GeV$_3$OS$_4$ (P$\bar{1}$, triclinic) was studied in r2SCAN+rVV10, where its volumetric mass density equals 4.07 g cm⁻³, its energy relative to competing phases equals 109 meV per atom, its cohesive energy of the solid equals 5.03 eV per atom and its DOS at the Fermi level equals 0.19 per eV per atom.

Within r²SCAN, Cu$_5$NbO$_4$ (P$\bar{1}$, triclinic) is found to have a volumetric mass density of 6.11 g cm⁻³, an energy relative to competing phases of 66 meV per atom, a cohesive energy of the solid of 4.90 eV per atom and a DOS at the Fermi level of 0.09 per eV per atom.

Within r2SCAN+U, CaFeO$_2$ (P2$_1$/m, monoclinic) is found to have a volumetric mass density of 4.43 g cm⁻³ and an energy relative to competing phases of 40 meV per atom.

Sb$_4$As$_2$Te$_3$ (P$\bar{3}$m1, trigonal) was studied in r2SCAN+D4, where its volumetric mass density equals 6.37 g cm⁻³, its energy relative to competing phases equals 30 meV per atom and its DOS at the Fermi level equals 0.05 per eV per atom.

BaV$_2$As$_2$ (I4/mmm, tetragonal) was studied in r²SCAN, where its volumetric mass density equals 5.81 g cm⁻³, its cohesive energy of the solid equals 4.30 eV per atom and its DOS at the Fermi level equals 0.416 per eV per atom.

NaMgHf$_3$N$_5$ (Cm, monoclinic) was studied in r²SCAN, where its volumetric mass density equals 9.32 g cm⁻³ and its cohesive energy of the solid equals 6.20 eV per atom.

magnesium pyroarsenate (Fd$\bar{3}$m, cubic) was studied in r²SCAN, where its volumetric mass density equals 4.88 g cm⁻³, its energy relative to competing phases equals 132 meV per atom and its cohesive energy of the solid equals 4.56 eV per atom. Experimentally, Mg2As2O7 (thortveitite type, C2/m) has a density of 4.004 g/cm³ (X-ray density).

Within HSE06+D3, ordered GeSe$_{0.8}$S$_{0.2}$ (C2/m, monoclinic) is found to have a volumetric mass density of 5.31 g cm⁻³.

Within r²SCAN, Ge$_2$N (P$\bar{3}$, trigonal) is found to have a volumetric mass density of 5.18 g cm⁻³, an energy relative to competing phases of 158 meV per atom, a cohesive energy of the solid of 4.12 eV per atom and a DOS at the Fermi level of 0.01 per eV per atom.

TiMnRuAl (F$\bar{4}$3m, cubic) was studied in GGA-PBEsol, where its volumetric mass density equals 7.20 g cm⁻³, its energy relative to competing phases equals 72 meV per atom and its DOS at the Fermi level equals 1.18 per eV per atom.

NaRh2NbO6 (Pnma) was studied in r²SCAN, where its volumetric mass density equals 6.10 g cm⁻³, its energy relative to competing phases equals 31 meV per atom and its cohesive energy of the solid equals 5.33 eV per atom.

LaIBr (R3m) was studied in r2SCAN+D4, where its volumetric mass density equals 5.05 g cm⁻³ and its energy relative to competing phases equals 11 meV per atom.

NiAs-type IrSn was studied in r²SCAN, where its volumetric mass density equals 13.30 g cm⁻³, its energy relative to competing phases equals -20 meV per atom, its cohesive energy of the solid equals 5.45 eV per atom and its DOS at the Fermi level equals 0.37 per eV per atom.

Within r²SCAN, Y2Fe3Si4 (Ibam) is found to have a volumetric mass density of 5.22 g cm⁻³, a cohesive energy of the solid of 5.01 eV per atom and a DOS at the Fermi level of 0.399 per eV per atom.

Within r2SCAN+U, Ca$_2$CoAlO$_5$ (P2$_1$/c, monoclinic) is found to have a volumetric mass density of 3.86 g cm⁻³ and an energy relative to competing phases of 37 meV per atom.

Within r²SCAN, tetrairon nitride (P6$_3$/mmc, hexagonal) is found to have a volumetric mass density of 7.10 g cm⁻³, an energy relative to competing phases of 100 meV per atom, a cohesive energy of the solid of 4.67 eV per atom and a DOS at the Fermi level of 0.71 per eV per atom. Experimentally, Fe4N (roaldite, γ', Pm-3m) has a density of 7.21 g/cm³.

Within r2SCAN+rVV10, Be$_4$SnS$_4$ (I4/m, tetragonal) is found to have a volumetric mass density of 3.30 g cm⁻³, an energy relative to competing phases of 485 meV per atom, a cohesive energy of the solid of 4.09 eV per atom and a DOS at the Fermi level of 0.32 per eV per atom.

Within r²SCAN, V$_3$W$_5$Cu$_2$ (P$\bar{3}$, trigonal) is found to have a volumetric mass density of 13.89 g cm⁻³, an energy relative to competing phases of 37 meV per atom, a cohesive energy of the solid of 6.20 eV per atom and a DOS at the Fermi level of 0.50 per eV per atom.

Within r²SCAN, LaCuZrN2 (P21/m) (no spin) is found to have a volumetric mass density of 7.51 g cm⁻³, a cohesive energy of the solid of 5.99 eV per atom and a DOS at the Fermi level of 0.274 per eV per atom.

Within r²SCAN, Ag$_2$IrGa (P4mm, tetragonal) is found to have a volumetric mass density of 12.59 g cm⁻³, an energy relative to competing phases of 117 meV per atom, a cohesive energy of the solid of 4.03 eV per atom and a DOS at the Fermi level of 0.33 per eV per atom.

Sr$_2$SbF (Pmmn, orthorhombic) was studied in r²SCAN, where its volumetric mass density equals 4.35 g cm⁻³, its energy relative to competing phases equals 74 meV per atom and its cohesive energy of the solid equals 4.07 eV per atom.

Within r2SCAN+rVV10, GeSb$_2$S$_7$ (P$\bar{1}$, triclinic) is found to have a volumetric mass density of 2.99 g cm⁻³, an energy relative to competing phases of 93 meV per atom and a cohesive energy of the solid of 3.30 eV per atom.

LaBiOSeS (P4/nmm, tetragonal) was studied in r²SCAN, where its volumetric mass density equals 6.51 g cm⁻³, its energy relative to competing phases equals -2 meV per atom and its cohesive energy of the solid equals 4.85 eV per atom.

Ba$_2$HfNbTe$_6$ (P3, trigonal) was studied in r²SCAN, where its volumetric mass density equals 6.29 g cm⁻³, its energy relative to competing phases equals 47 meV per atom, its cohesive energy of the solid equals 4.31 eV per atom and its DOS at the Fermi level equals 0.28 per eV per atom.

MnCo$_2$CuInSi (Cm, monoclinic) was studied in r²SCAN, where its volumetric mass density equals 7.89 g cm⁻³, its energy relative to competing phases equals 204 meV per atom, its cohesive energy of the solid equals 4.08 eV per atom and its DOS at the Fermi level equals 0.47 per eV per atom.

Within r²SCAN, NbVFeAl$_5$ (I4mm, tetragonal) is found to have a volumetric mass density of 4.73 g cm⁻³, an energy relative to competing phases of 59 meV per atom, a cohesive energy of the solid of 4.55 eV per atom and a DOS at the Fermi level of 0.34 per eV per atom.

LaAg$_3$Sb$_2$ (I4/mmm, tetragonal) was studied in r2SCAN+rVV10, where its volumetric mass density equals 8.39 g cm⁻³, its energy relative to competing phases equals 39 meV per atom, its cohesive energy of the solid equals 3.76 eV per atom and its DOS at the Fermi level equals 0.38 per eV per atom.

Within r2SCAN+U, FeMoF$_6$ (C2/m, monoclinic) is found to have a volumetric mass density of 3.49 g cm⁻³ and an energy relative to competing phases of 35 meV per atom.

Within r²SCAN, AlTa$_3$N$_6$ (P2$_1$/c, monoclinic) is found to have a volumetric mass density of 8.50 g cm⁻³, an energy relative to competing phases of 113 meV per atom and a cohesive energy of the solid of 6.85 eV per atom.

Within r²SCAN, C15 LaNi$_2$ (Fd$\bar{3}$m, cubic) is found to have a volumetric mass density of 8.71 g cm⁻³, an energy relative to competing phases of 25 meV per atom, a cohesive energy of the solid of 4.66 eV per atom and a DOS at the Fermi level of 0.50 per eV per atom.

bismuth(III) oxide (I2$_1$3, cubic) was studied in r²SCAN, where its volumetric mass density equals 8.54 g cm⁻³, its energy relative to competing phases equals 93 meV per atom and its cohesive energy of the solid equals 3.78 eV per atom. In the lab, Bi2O3 (bismite, P21/c) shows a density of 9 g/cm³. In the lab, Bi2O3 (monoclinic, P21/c) shows a cohesive energy of 3.573 eV per atom (0 K).

Within r2SCAN+rVV10, CuMgGe3N5 (P21/c) is found to have a volumetric mass density of 5.23 g cm⁻³, an energy relative to competing phases of 39 meV per atom and a cohesive energy of the solid of 4.59 eV per atom.